{"compound": "a Si dangling bond (backed by three N) with P in place of the Si near the interface of SiO2 on Si3N4 (model 2)", "system": "2.3 Å into the amorphous Si3N4 from interface 1", "method": "hybrid DFT (HSE06)", "remark": "one site in one model; the glass itself may hold the carrier; this method missed its lab check", "trap energy ET − EV for the +1/0 transition, with respect to the a-Si3N4 valence band [eV]": 0.11}